Q: What does DFT (r2SCAN) give for tetragonal WNbO4 (space group No. 109) (keeping the WVO4 lattice)?
A: The density of states within about 0.4 eV of the Fermi level is 0.284 states/eV per atom.

Task: estimate the vdW-DF2 result for BaSr3Au4Si4 (space group C2/m).
Answer: density of states within about 0.4 eV of the Fermi level 0.726 states/eV per atom

Task: estimate the HISS result for Ca4Ni4Si3Ge (space group R3) (+4.5% biaxial strain in the (0001) plane, other dimensions held).
Answer: density of states within about 0.4 eV of the Fermi level 0.246 states/eV per atom, energy relative to the unstrained cell 40.27 meV/atom and mean in-plane stress, positive in tension 6.750 GPa

Task: estimate the hybrid DFT (HSE06) result for triclinic CoNiAl12 (space group No. 2) (uniaxial ε_[001] = +2.4%, ε⊥ = 0).
Answer: density of states within about 0.4 eV of the Fermi level 0.301 states/eV per atom